* amorphous InGaZnO4, O atom (neighbours Ga at 1.85 Å (which has 4 O), Zn at 2.11 Å (4 O), Zn at 2.14 Å (4 O), In at 2.17 Å (6 O)), defect-free, quenched sample 2, 1 eV broadening, energy scale calibrated to ZnO's measured peak: LAK with a full core hole on r2SCAN geometries (remark: not checked against measurements; a learned potential made the glass) peak cross-section of the O K-edge absorption (1st of 2 peaks) 1.24 Mb, peak cross-section of the O K-edge absorption (2nd of 2 peaks) 0.80 Mb